r²SCAN+rVV10 gives the Pd(111)/OsO$_{2}$(110) interface a work of separation of 1.97 J/m^2, a work of adhesion (capped at twice the metal surface energy) of 1.97 J/m^2, an equilibrium contact angle of 88 deg and an equilibrium interface separation d$_{eq}$ of 1.71 Å.

r²SCAN+rVV10 predicts that Pnma Ru2Si(010) on P6/mmm MgB2(10-11) has a work of separation of 3.59 J/m^2, a shortest nearest-neighbor distance across the interface of 2.03 Å and a CPD of 1.24 eV.

r²SCAN+rVV10 gives the tetragonal ZnSnAs$_{2}$(110)/rhombohedral RbPrSe$_{2}$(10-11) interface a work of separation of 0.44 J/m^2, a shortest nearest-neighbor distance across the interface of 2.56 Å and a dipole-induced potential shift at the interface of 1.83 eV.

r²SCAN+rVV10 predicts that the In(101)/TaC(001) interface has a work of separation of 1.20 J/m^2, a work of adhesion (capped at twice the metal surface energy) of 1.03 J/m^2, an equilibrium contact angle of 0 deg and an equilibrium interface separation d$_{eq}$ of 2.73 Å.

r²SCAN+rVV10 gives the cubic LaSb(100)/cubic HfB$_{12}$(100) interface a work of separation of 1.56 J/m^2, a shortest nearest-neighbor distance across the interface of 2.21 Å and a CPD of -0.82 eV.

r²SCAN+rVV10 predicts that the orthorhombic AlGaN$_{2}$(100) [wurtzite (11-20)]/orthorhombic SnWO$_{4}$(010) interface has a work of separation of 1.00 J/m^2, a shortest nearest-neighbor distance across the interface of 1.86 Å and a dipole-induced potential shift at the interface of 1.37 eV.

r²SCAN+rVV10 predicts that the tetragonal Rb$_{2}$CaH$_{4}$(001)/cubic Sc$_{2}$O$_{3}$(100) interface has a work of separation of 1.13 J/m^2, a shortest nearest-neighbor distance across the interface of 2.02 Å and a dipole-induced potential shift at the interface of -0.32 eV.

r²SCAN+rVV10 predicts that the TaN(10-10) [P-6m2]/tetragonal Ta$_{4}$N$_{5}$(100) interface has a work of separation of 1.93 J/m^2, a shortest nearest-neighbor distance across the interface of 2.06 Å and a CPD of 1.81 eV.

r²SCAN+rVV10 predicts that I4/mcm TiSb2(110) on I41/amd SrCu2O2(100) (remark: this method failed a lab check: work of separation) has a work of separation of 1.15 J/m^2.

r²SCAN+rVV10 gives the Cu3Au-type VIr$_{3}$(111)/B2 TmTl(111) interface a work of separation of 3.36 J/m^2, a shortest nearest-neighbor distance across the interface of 2.80 Å and a CPD of 1.31 eV.

r²SCAN+rVV10 predicts that the cubic NiAl(111)/monoclinic Ta$_{6}$S(001) interface has a work of separation of 4.68 J/m^2, a shortest nearest-neighbor distance across the interface of 2.41 Å and a CPD of 0.75 eV.

r²SCAN+rVV10 predicts that the CsCl-type HoMg(111)/cubic Cs$_{2}$GeF$_{6}$(111) interface (remark: this method failed a lab check: work of separation) has a work of separation of 0.29 J/m^2.

r²SCAN+rVV10 predicts that R-3c Zr3O(0001) on Fm-3m HfO2(111) (remark: this method failed a lab check: work of separation) has a work of separation of 2.40 J/m^2.

r²SCAN+rVV10 predicts that the hexagonal Ti$_{2}$AlC(0001)/tetragonal LaOCl(001) interface (remark: this method failed a lab check: work of separation) has a work of separation of 1.20 J/m^2.

r²SCAN+rVV10 predicts that the hexagonal ZrB$_{2}$(0001)/rhombohedral NaBiO$_{3}$(0001) interface (remark: this method failed a lab check: work of separation) has a work of separation of 8.06 J/m^2.

r²SCAN+rVV10 predicts that the rhombohedral Cs$_{2}$O(10-14)/orthorhombic Sr$_{3}$Sn$_{2}$O$_{7}$(100) interface has a work of separation of 0.81 J/m^2, a shortest nearest-neighbor distance across the interface of 2.44 Å and a dipole-induced potential shift at the interface of -1.29 eV.

r²SCAN+rVV10 gives the In(101)/diamond-type C(001) interface (remark: this method failed its lab check) a work of separation of 1.87 J/m^2, a work of adhesion (capped at twice the metal surface energy) of 1.03 J/m^2 and an equilibrium contact angle of 0 deg. When In on C (graphite) is measured, the work of adhesion is 0.105 J/m² (liquid metal, contact angle).

r²SCAN+rVV10 predicts that the Pt(001)/Ti-terminated PbTiO$_{3}$(100) interface (remark: this method failed a lab check: a work of adhesion's change between two substrates) has a work of separation of 1.37 J/m^2, a work of adhesion (capped at twice the metal surface energy) of 1.37 J/m^2 and an equilibrium contact angle of 117 deg.

r²SCAN+rVV10 predicts that the orthorhombic Sb$_{2}$S$_{3}$(100)/rhombohedral NaHoS$_{2}$(10-14) interface has a work of separation of 0.29 J/m^2, a shortest nearest-neighbor distance across the interface of 2.89 Å and a dipole-induced potential shift at the interface of -0.09 eV.

r²SCAN+rVV10 predicts that the orthorhombic CuSe$_{2}$(001)/4H SiC(10-10) interface (remark: this method failed a lab check: work of separation) has a work of separation of 2.26 J/m^2.

r²SCAN+rVV10 gives the tetragonal AgIn$_{5}$Se$_{8}$(001)/spinel ZnRh$_{2}$O$_{4}$(100) interface a work of separation of 1.49 J/m^2, a shortest nearest-neighbor distance across the interface of 2.11 Å and a dipole-induced potential shift at the interface of 0.24 eV.

r²SCAN+rVV10 gives the body-centered cubic Li(100)/hexagonal KSnAs(10-10) interface (remark: this method failed a lab check: work of separation) a work of separation of 0.93 J/m^2.

r²SCAN+rVV10 gives the cubic Si(110)/cubic SiGe(110) interface a work of separation of 3.38 J/m^2, a distance between the closest film and substrate atoms of 2.36 Å and a dipole-induced energy shift at the interface of 0.04 eV.

r²SCAN+rVV10 gives the Au(111)/BaWO$_{4}$(001) interface (remark: this method failed a lab check: a work of adhesion's change between two substrates) a work of separation of 0.49 J/m^2, a work of adhesion (capped at twice the metal surface energy) of 0.49 J/m^2 and an equilibrium contact angle of 127 deg.

r²SCAN+rVV10 predicts that F-43m BAs(110) on P212121 BaGeO3(001) has a work of separation of 0.61 J/m^2, a shortest nearest-neighbor distance across the interface of 1.45 Å and a dipole-induced potential shift at the interface of 2.10 eV.

r²SCAN+rVV10 predicts that R32 Ni3Se2(10-11) on Pm-3m NdB6(111) has a work of separation of 1.24 J/m^2, a shortest nearest-neighbor distance across the interface of 2.04 Å and a CPD of 0.48 eV.

r²SCAN+rVV10 gives the Rb2PtCl6 (100)/Sc2O3 (100) interface a work of separation of 0.74 J/m^2, a shortest nearest-neighbor distance across the interface of 2.56 Å and a dipole-induced potential shift at the interface of -1.13 eV.

r²SCAN+rVV10 predicts that Pm-3m Ti3AlN(100) on Pm-3m HfRu(100) has a work of separation of 4.40 J/m^2, a shortest nearest-neighbor distance across the interface of 2.31 Å and a CPD of 0.20 eV.

r²SCAN+rVV10 predicts that the Co2Si-type Ni$_{2}$Ge(100)/hexagonal Sc$_{5}$Si$_{3}$(0001) interface has a work of separation of 3.50 J/m^2, a shortest nearest-neighbor distance across the interface of 2.36 Å and a CPD of 2.30 eV.

r²SCAN+rVV10 gives the α-W(110)/cubic SiGe(110) interface (remark: this method failed a lab check: work of separation) a work of separation of 3.91 J/m^2.

r²SCAN+rVV10 gives the tetragonal NbPd$_{3}$(001)/L-Mg$_{2}$NF(001) interface (remark: this method failed a lab check: work of separation) a work of separation of 1.81 J/m^2.

r²SCAN+rVV10 gives the ReO3-type ScF$_{3}$(100)/orthorhombic InGaN$_{2}$(100) [wurtzite (11-20)] interface a work of separation of 1.64 J/m^2, a shortest nearest-neighbor distance across the interface of 2.13 Å and a dipole-induced potential shift at the interface of 2.36 eV.